DFT results

Formula & Symmetry & Method & Result \\
\hline
Sc4IrCu2Ga & R-3m & r2SCAN & scandium 3d occupation number per atom 1.9; occupied Sc 3d band centre relative to E_F -2.23 eV; iridium 5d occupation number per atom 8.1; occupied Ir 5d band centre relative to E_F -3.03 eV; copper 3d occupation number per atom 9.7; occupied Cu 3d band centre relative to E_F -3.26 eV \\
SrInGe & P63/mmc, hexagonal & r2SCAN & elastic tensor component C11 91.3 GPa; elastic tensor component C12 32.0 GPa; elastic tensor component C13 29.0 GPa; elastic tensor component C33 43.6 GPa; elastic tensor component C44 35.9 GPa \\
CaSnSb2 & I4/mcm, tetragonal & r2SCAN+rVV10 & zz component of the Ca electric-field-gradient tensor in its principal axis system 0.33 ×10²¹ V/m²; asymmetry parameter of the electric field gradient at Ca 0.00; magnitude of C_Q(Ca) 0.330 MHz; highest nuclear quadrupole resonance frequency of calcium 0.071 MHz; zz component of the Sn electric-field-gradient tensor in its principal axis system 1.35 ×10²¹ V/m²; asymmetry parameter of the electric field gradient at Sn 0.00 \\
AgInTeSe & Cc, monoclinic & GW (G0W0 from r2SCAN) & renormalisation factor Z at the valence-band maximum 0.74; spectral weight of the quasiparticle peak at the CBM 0.77 \\
V6CrFe5 & Immm & r2SCAN & density of states at the Fermi level 0.66 per eV per atom \\
Sc2PtGe2 & C2/m & r2SCAN & Sc 3d PDOS at E_F (states/eV/Sc atom) 1.09; Pt 5d PDOS at E_F (states/eV/Pt atom) 0.24; Ge 4s PDOS at E_F (states/eV/Ge atom) 0.021; Ge 4p PDOS at E_F (states/eV/Ge atom) 0.24 \\
Ba7PtAg4 & Cm & r2SCAN & Ba 5d PDOS at E_F (states/eV/Ba atom) 0.73; Pt 5d PDOS at E_F (states/eV/Pt atom) 0.038; Ag 4d PDOS at E_F (states/eV/Ag atom) 0.015 \\
YZrP & I4/mmm, tetragonal & r2SCAN & ratio of absorption cross-section to particle volume for a small sphere suspended in water at wavelengths of 400 to 700 nm 18 μm²/μm³; ratio of absorption cross-section to particle volume for a small sphere suspended in water at wavelengths of 700 to 1350 nm 6.7 μm²/μm³ \\
V7S8 & P-1 & r2SCAN & plasma frequency ω_p 0.24 eV; root mean square (RMS) electron velocity on the Fermi surface 0.95 ×10⁵ m/s; ρλ 924 ×10⁻¹⁶ Ω m²; smallest principal plasma frequency 0.21 eV; max. plasma freq. 0.27 eV; product of resistivity and electron mean free path along the most favourable axis 810 ×10⁻¹⁶ Ω m² \\
Cs2Ac2HfSe6 & C2/m, monoclinic & r2SCAN+rVV10 & selenium 4p occupation number per atom 4.7; selenium 4p band centre (filled states only, valence band top at zero) -1.28 eV \\
NaPd3H2 & Cmmm & r2SCAN & average volume of sodium atoms by Bader partitioning 7.9 Å^3; average volume of palladium atoms by Bader partitioning 18.0 Å^3; average volume of hydrogen atoms by Bader partitioning 3.3 Å^3 \\
Zr3Fe2Co & P4/mmm, tetragonal & r2SCAN & zz component of the Fe electric-field-gradient tensor in its principal axis system -0.03 ×10²¹ V/m²; zz component of the Co electric-field-gradient tensor in its principal axis system -0.63 ×10²¹ V/m²; asymmetry parameter of the electric field gradient at Co 0.00; magnitude of C_Q(Co) 6.42 MHz; highest nuclear quadrupole resonance frequency of cobalt 1.38 MHz \\
Ag2PuCl6 & P21/c, monoclinic & HSE06 & theoretical direct band gap 1.46 eV \\
YMgAgIn & F-43m & r2SCAN & ratio of absorption cross-section to particle volume for a small sphere suspended in water at wavelengths of 400 to 700 nm 14 μm²/μm³; ratio of absorption cross-section to particle volume for a small sphere suspended in water at wavelengths of 700 to 1350 nm 6.4 μm²/μm³ \\
Bi4Pd6O19 & I23, cubic & r2SCAN & mean net atomic charge of Bi from Bader analysis 2.07 e; mean net atomic charge of Pd from Bader analysis 1.53 e; mean net atomic charge of O from Bader analysis -0.92 e \\
Al3O4F & Cc, monoclinic & r2SCAN & aluminum 3p occupation number per atom 0.6; aluminum 3p band centre (filled states only, valence band top at zero) -4.09 eV; oxygen 2p occupation number per atom 5.2; oxygen 2p band centre (filled states only, valence band top at zero) -2.59 eV; fluorine 2p occupation number per atom 5.6; fluorine 2p band centre (filled states only, valence band top at zero) -5.67 eV \\